ScAlN2 (space group Pmmn) was studied in PBEsol, where its calculated minimum direct band gap equals 0.796 eV.
Within r2SCAN, GeSnO3 (space group Pm-3m) is found to have a volume per atom of 12.9 A^3/atom.
Within r2SCAN+rVV10, copper gallium disulfide (space group P4/mmm) is found to have a DOS near EF (about ±0.2 eV) of 0.362 states/eV per atom and an average band velocity magnitude at EF of 6.961 10⁵ m/s.
Cr2OSe (space group P-4m2) (ferromagnetic) was studied in HSE03, where its maximum site-projected spin moment equals 2.410 μB.
Nb2MoVO8 (space group Pm) was studied in MACE-MPA-0 (machine-learned potential) (remark: doubtful: it relaxed to a cell whose proportions differ from the given one's by over 8%), where its volume per atom equals 12.2 A^3/atom.
Within SevenNet-0 (machine-learned potential), Al2PAs (space group P3m1) (ε_biax = -1.5% in the (11-20) plane) is found to have a strain energy of 4.167 meV/atom and a direction-averaged in-plane stress σip (positive for tension) of -1.993 GPa.
Within MS2, PdBi (space group P63/mmc) (remark: doubtful) is found to have an average band velocity magnitude at EF of 8.694 10⁵ m/s.
spinel nickel cobalt sulphide (+1.5% (001) biaxial strain, out-of-plane dimension fixed) was studied in PBEsol, where its DOS near EF (about ±0.4 eV) equals 0.556 states/eV per atom, its strain energy equals 6.143 meV/atom and its direction-averaged in-plane stress σip (positive for tension) equals 4.732 GPa.
TiNb3C2N2 (space group P3m1) was studied in r2SCAN, where its volume per atom equals 11.0 A^3/atom.
Cu2In2S3Se (space group C2) (-0.5% biaxial strain in the (001) plane) was studied in PBEsol (remark: doubtful: the gap is so narrow that the bands may be crossed or inverted), where its calculated Eg equals 0.03 eV. In experiments on CuInS1.5Se0.5 (alloy, I-42d), the band gap is 1.3 eV (film, spray pyrolysis).
Pt8GeSi7 (space group Pm) (ε_biax = +3% in the (100) plane) was studied in PBEsol, where its largest Pt–ligand distance in the first coordination shell equals 3.086 Å and its lattice strain Δd/d0 of the (100) planes equals -2.733 %.
CrWN2 (space group P-62m) was studied in PBEsol (remark: doubtful), where its DOS near EF (about ±0.4 eV) equals 0.552 states/eV per atom.
TiNbSiGe (space group Pmmm) was studied in LDA, where its DOS near EF (about ±0.2 eV) equals 0.565 states/eV per atom.
Within MACE-MPA-0 (machine-learned potential), CaGaAlTe4 (space group I222) (remark: without LO-TO splitting) is found to have a highest Γ-point phonon frequency of 294 cm^-1.
Within PET-OMat-S (machine-learned potential), manganese gallium nitride (space group Pm-3m) is found to have a ΔEf of -0.34 eV/atom.
Within revPBE+D3, a 2D form of gallium(III) nitride is found to have a harmonic average of the effective mass of holes over crystal directions of 1.224 m0.
GeSi2O6 (space group C222) (ε_biax = +1% in the (010) plane) was studied in HSE06@PBE, where its calculated minimum direct band gap equals 6.572 eV.
scandium monoselenide (space group Fm-3m) (with the lattice vectors of ScS) was studied in PET-OMat-S (machine-learned potential), where its GH equals 43.11 GPa, its Hill-averaged Young's modulus equals 117.7 GPa, its C11 equals 338.0 GPa, its C12 equals 48.26 GPa and its C44 equals 13.01 GPa.
Within GW (G0W0 from PBE), GeSi5 (space group Pmma) (under 4.5 GPa) is found to have a calculated minimum direct band gap of 1.086 eV.
Li3Ag3Sn2 (space group Pmm2) (ε_biax = +2% in the (001) plane) was studied in PET-OMAD-S (machine-learned potential), where its volume per atom equals 17.7 A^3/atom.
Within PBEsol, In2AlN3 (space group C2/c) is found to have a conduction-band effective mass of 0.14 m0.
Zn3PSb (space group Pmm2) (ε_biax = -2.4% in the (001) plane) was studied in PBEsol, where its volume per atom equals 20.1 A^3/atom.
InB3As4 (space group P-43m) was studied in PET-MAD-S 1.6 (machine-learned potential), where its hardness (Vickers, empirical estimate) equals 9.865 GPa, its longitudinal acoustic velocity (polycrystalline average) equals 5.891 km/s, its transverse sound velocity vt of the polycrystalline aggregate equals 3.470 km/s and its ΘD (elastic) equals 444.4 K.
Within rev-vdW-DF2, Al2B2N3P (space group Pmm2) (remark: doubtful) is found to have a harmonic average of the effective mass of holes over crystal directions of 0.969 m0.
YScAlN3 (space group Amm2) was studied in PBE, where its conduction-band effective mass equals 0.30 m0.
A 2D form of Al2SeS was studied in HSE06@PBE, where its calculated minimum direct band gap equals 3.467 eV.
NaNbO2S (space group P4/mmm) was studied in SCAN (remark: doubtful), where its conduction-band effective mass equals 0.28 m0.
Within WC, a 2D form of tungsten disulphide (biaxial in-plane strain ε = +0.8%) is found to have a wavenumber of the lowest-lying optical phonon at the Brillouin zone centre (negative if imaginary) of 291.5 cm^-1.
EuHg2Cd2 (space group P42/mnm) was studied in PBE+U, where its magnetization M equals 1.46 μ_B/atom.
Within PW91, Ba2La2MnO6 (space group I4/mmm) (uniaxially strained by -1% along [110]) is found to have a magnetization M of 0.37 μ_B/atom.
Within PBE, GaAlP2 (space group P3m1) is found to have a volume per atom of 20.9 A^3/atom.
Se (space group C2/m) (at 4.5 GPa) was studied in r2SCAN+D3(BJ) (remark: doubtful), where its DOS near EF (about ±0.2 eV) equals 0.098 states/eV per atom.